Simulation summary

Ni3Sb (space group Pmmn) by PBEsol => crystal density 9.97 g/cm^3, density of states at the Fermi energy 0.73 per eV per atom
HgZnO2 (space group P42/mmc) by r2SCAN+rVV10 => crystal density 7.72 g/cm^3, E_coh 2.94 eV/atom
α-GeSe (space group Pnma) by r2SCAN+D4 => crystal density 5.25 g/cm^3 [measured: density 5.52 g/cm³ (orthorhombic)]
Co2Ni3Al4 (space group I4/mmm) by r2SCAN => crystal density 6.35 g/cm^3, energy relative to competing phases 38 meV per atom, E_coh 4.73 eV/atom, density of states at the Fermi energy 0.55 per eV per atom
CsSb4O6I (space group P6/mmm) by vdW-DF3-opt2 => crystal density 4.95 g/cm^3
Ru2Ir2B3 (space group R3m) by r2SCAN => crystal density 13.52 g/cm^3, energy relative to competing phases 40 meV per atom, E_coh 6.75 eV/atom, density of states at the Fermi energy 0.48 per eV per atom
lead metaantimonate (PbSb2O6) (space group P-31m) by r2SCAN+rVV10 => crystal density 6.95 g/cm^3, energy relative to competing phases -64 meV per atom, E_coh 4.47 eV/atom
ThIr3B2 (space group P6/mmm) by LDA => crystal density 17.07 g/cm^3, density of states at the Fermi energy 0.37 per eV per atom